First-principles data

| Compound | System | Theory | Remark | Energy of defect formation with the Fermi level at the gap centre [eV] |
|---|---|---|---|---|
| m-zirconium(IV) oxide | yttrium-for-zirconium substitution, in the growth that favours it most | r2SCAN with HSE06 band edges | further charges may be stable | 0.11 |